DFT results

Crystal	Space group	Case	Theory	Result	observed
2H-gallium monophosphide	-	+1.5% shear strain between [1-100] and [0001]	EV93	hole effective mass (harmonic mean over directions) 0.310 m_e	unstrained GaP (F-43m): hole mass 0.5 m_e (mean value)
rhombohedral Ga2Cu2Ca2Ba	R-3m, rhombohedral	-	optPBE-vdW	cell volume per atom 27.0 Å^3/atom	-
Fe2CoPt2Ni3	Pmmm	-1.5% uniaxial strain along [100]	MACE-MPA-0 (machine-learned potential)	elastic strain energy 1.771 meV atom⁻¹; σ_uniaxial (tensile > 0) -2.898 GPa	-
monoclinic TiWSr2O6	C2/m, monoclinic	-	SevenNet-l3i5 (machine-learned potential)	min. optical phonon freq. at Γ (imag. as negative) 41.92 cm-1	-